formula	space group	case	method	result
Mg₂SSe	P4̄m2	+3.6% biaxial strain in the (001) plane	HSE06@PBE	theoretical direct band gap 3.551 eV
As2CoNiO6	P4mm	-	GGA-PBEsol	V/N 10.5 Å³ per atom